Simulation summary

| compound | symmetry | system | method | remark | result |
|---|---|---|---|---|---|
| AgBiF4 | I41/amd | +1.6% biaxial strain in the (001) plane | PBEsol | - | elastic strain energy 2.718 meV/atom; average of the two in-plane principal stresses (tension taken as positive) 1.800 GPa |
| Ca2NiSbO6 | Fm-3m | - | PBEsol+DMFT | - | largest screened d-shell local moment in the paramagnetic phase 0.570 μB; maximum instantaneous local moment of a d shell 1.333 μB; mass enhancement m*/m 2.203 |
| W2CrFe intermetallic | Fm-3m | keeping the Ta2CrFe lattice | HSE06 | without LO-TO splitting | highest phonon wavenumber at q = 0 (without LO–TO splitting) 272 cm⁻¹ |
| ordered Sb2Se2Te0.5S0.5 | P2/m | - | r2SCAN+rVV10 | doubtful: the gap is so narrow that the bands may be inverted | average electron effective mass 0.14 m0 |